Calculated properties

Crystal	Symmetry	Functional	Remark	ΔH_mix relative to InTe (I4/mcm) and AlTe (I4/mcm) [meV per atom]
ordered Al0.25In0.75Te	I422	r2SCAN meta-GGA	doubtful: the cell and its end members may not have kept one structure	103.8